| compound | space group | case | method | remark | result |
|---|---|---|---|---|---|
| orthorhombic LaPtAlGe | Cmcm | ε_[010] = -2%, uniaxial | TM | - | density of states within about 0.2 eV of the Fermi level 0.610 states/eV per atom |
| tetragonal CrPd2Ag | P4/mmm | under an applied pressure of 16 GPa | AM05 | - | density of states within about 0.2 eV of the Fermi level 0.780 states/eV per atom; mean Fermi velocity 2.989 10⁵ m/s; spin polarisation near the Fermi level 81.28 %; largest spin moment on one atom 3.022 μB |
| NiAs-type VS | P63/mmc | at 7.5 GPa | LDA | - | density of states within about 0.2 eV of the Fermi level 0.712 states/eV per atom; mean Fermi velocity 3.777 10⁵ m/s |
| orthorhombic Au3Li4 | Immm | - | r2SCAN | - | density of states within about 0.2 eV of the Fermi level 0.257 states/eV per atom |
| cubic TaNi | Pm-3m | in the unit cell of TaCu | LDA | - | density of states within about 0.2 eV of the Fermi level 1.329 states/eV per atom; largest spin moment on one atom 0.000 μB |
| orthorhombic Sc5BiSe4 | Immm | ε_biax = +1% in the (001) plane, all other strains zero | r2SCAN | - | density of states within about 0.2 eV of the Fermi level 0.576 states/eV per atom; energy relative to the unstrained cell 2.507 meV/atom; mean in-plane stress, positive in tension 1.775 GPa |
| A15 Mo3Al | Pm-3n | +2.25% biaxial strain in the (111) plane, other dimensions held | r2SCAN | doubtful: the average over energy may be far from the value at the Fermi level itself, and can even change the other way | density of states within about 0.2 eV of the Fermi level 0.485 states/eV per atom |
| hexagonal Mg2RhAl | P63/mmc | - | HISS | - | density of states within about 0.2 eV of the Fermi level 0.454 states/eV per atom |
| tetragonal La2Pd4CuGa3 | P-4m2 | - | mBEEF | - | density of states within about 0.2 eV of the Fermi level 0.651 states/eV per atom |
| cubic Ti6AgAu | Pm-3 | - | LDA | - | density of states within about 0.2 eV of the Fermi level 1.135 states/eV per atom |
| tetragonal HfAg3 | P4/nmm | in the unit cell of TiAg3 | r2SCAN | - | density of states within about 0.2 eV of the Fermi level 0.367 states/eV per atom |
| Pb3HgTe4 | P4/mmm | at 4 GPa | rMS-RPBEl | doubtful: the average over energy may be far from the value at the Fermi level itself, and can even change the other way | density of states within about 0.2 eV of the Fermi level 0.325 states/eV per atom |
| monoclinic TaZnCd2In3 | C2/m | in the unit cell of VZnCd2In3 | r2SCAN | - | density of states within about 0.2 eV of the Fermi level 0.229 states/eV per atom |
| monoclinic ZrCo3Ge2Si2 | Pm | - | SG4 | - | density of states within about 0.2 eV of the Fermi level 0.695 states/eV per atom |
| cubic RbHgBr3 | Pm-3m | - | LDA | - | density of states within about 0.2 eV of the Fermi level 0.179 states/eV per atom |
| Mg7Sn | Fm-3m | +3% biaxial strain in the (001) plane, other dimensions held | r2SCAN | - | density of states within about 0.2 eV of the Fermi level 0.376 states/eV per atom; energy relative to the unstrained cell 11.79 meV/atom; mean in-plane stress, positive in tension 2.553 GPa |
| monoclinic Y2TaMoCSi2 | Cm | in the unit cell of Y2CrMoCSi2 | HSE12+SOC | - | density of states within about 0.2 eV of the Fermi level 0.252 states/eV per atom |
| VNi7Ge2 | I4/mmm | - | r2SCAN | - | density of states within about 0.2 eV of the Fermi level 0.433 states/eV per atom |
| tetragonal SiPd2 | I4/mmm | - | WC | - | density of states within about 0.2 eV of the Fermi level 0.353 states/eV per atom |
| cubic AuCu7 | Fm-3m | - | HSE06 | - | density of states within about 0.2 eV of the Fermi level 0.231 states/eV per atom |
| WIr5 | Amm2 | -2.4% biaxial strain in the (100) plane | PBEsol | - | density of states within about 0.2 eV of the Fermi level 0.793 states/eV per atom; energy relative to the unstrained cell 41.63 meV/atom; mean in-plane stress, positive in tension -20.36 GPa |
| Ti5Mo4Cu | P4/mmm | - | MS1 | - | density of states within about 0.2 eV of the Fermi level 1.304 states/eV per atom |
| rhombohedral La4RhAu2In | R-3m | - | rMS-RPBEl | - | density of states within about 0.2 eV of the Fermi level 0.646 states/eV per atom |
| monoclinic HfTa4C3N | Cm | ε_[100] = -0.5%, uniaxial | LDA (VWN) | - | density of states within about 0.2 eV of the Fermi level 0.433 states/eV per atom |